Be8MoMg7Si16P32 (space group I-4, tetragonal)
functional: r2SCAN
average volume per atom: 18.7 Å³ per atom

CaSrNaSi4O10F (space group P-1, triclinic)
functional: r2SCAN
incompressibility: 71 GPa

RhV12Ge3 (space group Fm-3, cubic)
functional: r2SCAN
ρ_calc: 7.30 g cm⁻³
E_hull (compound itself excluded from the hull): 5 meV atom⁻¹
atomisation energy per atom: 4.95 eV atom⁻¹
electronic DOS g(EF): 1.12 per eV per atom

CuKO (space group I4/mmm, tetragonal)
functional: derived from HSE06, and from the study of self-trapping (r²SCAN+rVV10, with the carrier's self-interaction removed), with any spin-orbit correction
calculated band gap (including any spin-orbit correction) minus the self-trapped hole level depth: 2.44 eV

CaNd3Pt8 (space group R3m)
functional: r2SCAN
remark: 4f moments left out
total magnetic moment per atom: 0.00 μB/atom

MgBa2P2 (space group Cmc21, orthorhombic), (130)-oriented surface
functional: the study of adsorption in HSE06 (starting from r²SCAN+rVV10's structures)
H adsorption energy (HSE06): 0.46 eV

MnBaTeO6 (space group P312, trigonal)
functional: r²SCAN+U+rVV10
incompressibility: 107 GPa

Pt10RbGe4 (space group P4/mmm, tetragonal), (001)-oriented surface
functional: r2SCAN
surface energy: 0.18 J m-2

CoFe6Ge (space group R-3m, rhombohedral)
functional: r2SCAN
total magnetic moment per atom: 2.21 μB/atom

Ga8SbAs7 (space group F-43m, cubic)
functional: r2SCAN
enthalpy of formation: -0.41 eV atom⁻¹

wurtzite GaN (space group P63mc, hexagonal), start: r²SCAN, carriers: holes
functional: G0W0 from r²SCAN, with spin-orbit coupling where it matters, at 300 K
valence-band density of states mass from G₀W₀: 2.21 m_0

Ru11PdO48 (space group C2, monoclinic)
functional: r²SCAN+rVV10
remark: the magnetic order is undecided
total magnetic moment per atom: 0.03 μB/atom